Calculations on tetragonal Cd5S4Te (space group I-4, tetragonal) with Stillinger-Weber (force field) yield an isotropic shear modulus μ (Hill approximation) of 35.43 GPa, a VRH-averaged elastic modulus E of 88.01 GPa, an elastic stiffness coefficient c11 of 99.92 GPa, an elastic stiffness coefficient c12 of 33.28 GPa, an elastic stiffness coefficient c13 of 37.29 GPa and an elastic stiffness coefficient c33 of 96.33 GPa.
Calculations on Hg2SiSe4 (space group I-42m) with GGA-PBEsol yield an isotropic shear modulus μ (Hill approximation) of 13.69 GPa, a VRH-averaged elastic modulus E of 35.68 GPa, an elastic stiffness coefficient c11 of 42.59 GPa, an elastic stiffness coefficient c12 of 18.78 GPa and an elastic stiffness coefficient c13 of 26.86 GPa.
With PET-OMat-S (machine-learned potential), we obtain for tetragonal Zr2Nb2FeCo (space group P42_12, tetragonal) an isotropic shear modulus μ (Hill approximation) of 22.55 GPa, a VRH-averaged elastic modulus E of 64.19 GPa, an elastic stiffness coefficient c11 of 177.5 GPa, an elastic stiffness coefficient c12 of 154.4 GPa, an elastic stiffness coefficient c13 of 104.5 GPa and an elastic stiffness coefficient c33 of 182.3 GPa.
Calculations on orthorhombic VCo4Ga3 (space group Cmcm, orthorhombic) with PET-OMat-S (machine-learned potential) yield an isotropic shear modulus μ (Hill approximation) of 65.05 GPa, a VRH-averaged elastic modulus E of 173.1 GPa, a frequency of the highest optical mode at Γ in the computed cell of 278.6 cm-1, a relative energy vs. I4/mmm ordering of 17.35 meV per atom, a Poisson's ratio νH in the Hill approximation of 0.331 and a longitudinal wave speed cL in a polycrystal of 5.476 km/s.